Bi₄O₄TeS [Cmmm, No. 65] | HSE (remark: doubtful: the cell and its end members may not have kept one structure) | energy of mixing ΔE_mix (reference states: Bi₂O₂Te and Bi₂O₂S, both in space group I4/mmm): 22.02 meV atom⁻¹